Sr2AlTaO6 (C2/m)
functional: PET-OMAD-S (machine-learned potential)
volume: 11.7 Å³ per atom